Fm-3m PbS(110) on Ia-3d Y3Al5O12(110) was studied in r2SCAN+rVV10, where its shortest interatomic distance across the interface equals 2.18 Å. CaF₂(111) covered by YB₄(110) was studied in r2SCAN+rVV10, where its shortest interatomic distance across the interface equals 1.49 Å and its interface dipole (ID) equals 1.78 eV.